Computed values

Calculations on B2 KH (-2.4% biaxial strain parallel to (001)) with DFT (PBEsol) yield a calculated smallest direct gap of 3.254 eV.

Calculations on hexagonal ZnMoN2 in #194 (under biaxial strain of +1% in the (0001) plane, other dimensions fixed) with DFT (PBEsol) yield a calculated band gap of 0.21 eV.